gallium sulfide GaS, freestanding sheet, 2L, parallel orientation, S eclipsing S by revPBE+D3(BJ) → electron affinity 3.54 eV
platinum oxide PtO₂, freestanding sheet, bilayer, parallel stacking, O above subsurface O by PBE+D3(BJ) → electron affinity 5.45 eV
gallium selenide GaSe, freestanding sheet by r²SCAN+D3(BJ) → electron affinity 3.57 eV
SSeW, freestanding sheet, parallel-stacked bilayer with S in the hollow position by LDA (remark: doubtful) → electron affinity 3.60 eV
WSTe, sheet by r2SCAN (remark: doubtful) → electron affinity 3.07 eV
SSeZr, freestanding sheet, 2L, parallel orientation, Se eclipsing Se by LDA (remark: doubtful) → electron affinity 5.44 eV
InSScTe₂, freestanding sheet, bilayer, one layer rotated by 180°, S directly above In by HSEsol (remark: doubtful) → electron affinity 4.72 eV
lead selenide PbSe, freestanding sheet by rev-vdW-DF2 (remark: doubtful) → electron affinity 4.63 eV
MoSeTe, freestanding sheet, parallel-stacked bilayer, Te on top of Mo by PBE+D3(BJ) (remark: doubtful) → electron affinity 4.75 eV
tin sulfide SnS₂, freestanding sheet, bilayer, parallel stacking, S above subsurface S by LDA → electron affinity 5.54 eV
MoS2, sheet, two layers, turned 180°, S over Mo by r²SCAN+rVV10 → electron affinity 4.30 eV
BrNZr, freestanding sheet, parallel-stacked bilayer, Br on top of N by LDA → electron affinity 4.92 eV
InGaSeTe, sheet, two layers, parallel, Se over Te by r²SCAN+rVV10 (remark: doubtful) → electron affinity 3.56 eV
indium gallium selenide InGaSe₂, freestanding sheet, bilayer, one layer rotated by 180°, Se directly above Ga by PBE+D3 (remark: doubtful) → electron affinity 4.34 eV
molybdenum telluride MoTe₂, freestanding sheet, parallel-stacked bilayer with Te in the hollow position by r²SCAN+rVV10 (remark: doubtful) → electron affinity 3.86 eV
MgCl2, sheet, two layers, parallel, Cl over Mg by PBE+D4 → electron affinity 2.27 eV
BrHf₂IN₂, freestanding sheet, bilayer, one layer rotated by 180°, I directly above Hf by AM05 (remark: doubtful) → electron affinity 4.83 eV
bismuth sulfide Bi₂S₃, freestanding sheet, parallel-stacked bilayer, S on top of Bi by PBEsol+D3(BJ) → electron affinity 5.15 eV
Bi2Te3, sheet by PBE+D3(BJ) → electron affinity 4.30 eV
SbScSe₂Te, freestanding sheet, parallel-stacked bilayer, Te on top of Sb by LDA (remark: doubtful) → electron affinity 4.11 eV
SnSe2, sheet, two layers, parallel, Se over Se by LDA → electron affinity 5.49 eV
Bi₂GeSeTe₃, freestanding sheet by PBEsol (remark: doubtful) → electron affinity 4.52 eV
cadmium chloride CdCl₂, freestanding sheet by SCAN → electron affinity 3.84 eV
In2SeS, sheet, two layers, parallel, Se over S by PBE+D3(BJ) (remark: doubtful) → electron affinity 4.85 eV